Simulation summary

## B3 AlP, Be substituting for Al, q = -1
DFT (PBEsol) results
separation between the beryllium atom and each of its 4 nearest phosphorus atoms: 2.21 Å
k_stretch(Be–P) for the 4 nearest P atoms: 3.8 eV/Å²